Simulation summary

crystal & symmetry & system & theory & remark & result \\
\hline
a-Si$_{4}$O$_{5}$N$_{2}$ & - & reaction Si-O + HF → Si-F + H-O of one molecule with one Si-O bond, lowest value found among bonds of this type & r2SCAN on r2SCAN+rVV10 geometries & barely checked against measurements; a learned potential made the glass; probably about 0.2 eV too low, to judge by coupled cluster on molecules & energy of the transition state with respect to the separated reactants (free molecule and glass) 0.25 eV \\
a-Zn$_{2}$SiO$_{4}$ & - & reaction Si-O + H2O → Si-OH + H-O of one molecule with one Si-O bond, reaction at Si in 4-fold O coordination, cleaving a representative 1.62 Å bond to O that is linked to 1 Si and 2 Zn at 120° and 141° to the cleaved bond & r2SCAN+rVV10 & barely checked against measurements; a learned potential made the glass; other bonds change too; probably about 0.2 eV too low, to judge by coupled cluster on molecules; the search is unsure in glasses with a metal; the highest of 2 saddles; the attacked bond doesn't fully break & energy of the transition state with respect to the separated reactants (free molecule and glass) 0.66 eV \\
monoclinic HfO2(010) between Pt(111) electrodes & - & mean line of the regular Hf atoms 3 to 5.5 Å from the metal in the monoclinic HfO2(010) in a stack & PBEsol ΔSCF on r2SCAN geometries & one small model of the interface; the oxide's binding energies are probably too high & E$_{B}$^F(Hf 4f, solid) − E$_{B}$^V(Hf 4f, HfF$_{4}$ gas) -8.86 eV \\
amorphous SiC:H dielectric whose H atomic fraction is 42% (represented by Si$_{40}$C$_{44}$H$_{60}$) & - & reaction Si-H + H2O → Si-OH + H2 of one molecule with one Si-H bond, at one 1.49 Å bond picked for a low transition state, with the attacked Si bonded to H at 1.49, C at 1.86, C at 1.90 and C at 1.92 Å, and the leaving H to 1 Si, with the molecule beside it, before it reacts & r2SCAN+rVV10 & the glass is a bond-switching model & QTAIM charge of the attacked Si center 2.72 e; atoms-in-molecules (AIM) net charge of the leaving hydrogen -0.66 e; Bader charge of the molecule-derived O -1.23 e; Bader charge q(H) of the transferred atom 0.61 e \\
a-Si$_{3}$N$_{4}$ with 4.3 NH$_{2}$/nm² and 4.3 NH/nm² & - & tetrakis(dimethylamido)hafnium adsorbed on a full inhibitor layer of acetic acid (bound by AcOH + NH2* → C2H3O2* + NH3; 4.3 per nm²), less one molecule per cell,, 1.16 nm² supercell & HSE06-D3(BJ)//r2SCAN+rVV10 & not checked against measurements; one patch of a glass that a learned potential made; the slab has a lower form & adsorption energy for molecular (undissociated) adsorption, negative if favourable -1.07 eV \\
NiSbZr & Pnma, no. 62 & r2SCAN-relaxed structure, b < a < c & PBEsol & - & Sharvin conductance per unit area through the (001) plane 0.281 ×10¹⁵ S/m²; Sharvin conductance per unit area through the (100) plane 0.426 ×10¹⁵ S/m²; Sharvin conductance per unit area through the (010) plane 0.329 ×10¹⁵ S/m²; Sharvin conductance per unit area through the (110) plane 0.344 ×10¹⁵ S/m²; Sharvin conductance per unit area through the (101) plane 0.382 ×10¹⁵ S/m²; Sharvin conductance per unit area through the (011) plane 0.322 ×10¹⁵ S/m² \\
bare Si(001)-2×1 surface & - & reaction SiH3Cl(g) → SiH2Cl* + H* (dissociative adsorption) at the two atoms of one dimer (bare Ge and bare Ge), 2.36 nm² surface cell & transition-state theory on HSE06-D3(BJ)//r2SCAN+rVV10 & r2SCAN+rVV10 missed its lab check on barriers & lg(r/s⁻¹) per free surface site, gas → TS, 1 Torr, 400 °C 1.6; lg(r/s⁻¹) per free surface site, gas → TS, 1 Torr, 600 °C 1.7; lg(r/s⁻¹) per free surface site, gas → TS, 1 Torr, 800 °C 1.8; lg(r/s⁻¹) per free surface site, gas → TS, 1 Torr, 1000 °C 1.9; log10[k(400 °C)/s⁻¹], starting from the adsorbed state 7.9; log10[k(600 °C)/s⁻¹], starting from the adsorbed state 8.7 \\
non-crystalline HfO$_{2}$ with 6.7 F atoms per square nanometre & - & reaction Hf* + F* + Sn(acac)2(g) → Hf(acac)* + SnF(acac)(g) at a top Hf atom (originally bonded to 5 F and 1 O), 1.19 nm² surface cell & RPBE//r2SCAN+rVV10 & not checked against measurements; a state may be metastable; one patch of a glass that a learned potential made; the surface is metastable, as it has a lower form & reaction energy ΔE for taking up the ligand -0.42 eV \\